First-principles data

formation of the O⁺ fragment ion from gaseous NbO(OH)2⁺ by neutral loss of Nb(OH)2 by ωB97M-V//ωB97X-D3(BJ) (remark: not checked against measurements) -> dissociation energy D_0 13.33 eV
lithium interstitial in amorphous Ga$_2$O$_3$, charge +1, Fermi level at the gap centre, ⟨lowest-energy site⟩ averaged over the simulation cells by r²SCAN+rVV10 on r²SCAN geometries (remark: not checked against measurements; a learned potential made the glass) -> E$_{sol}$ (ref. bulk Li) -3.60 eV, solution energy referenced to the isolated Li atom -5.22 eV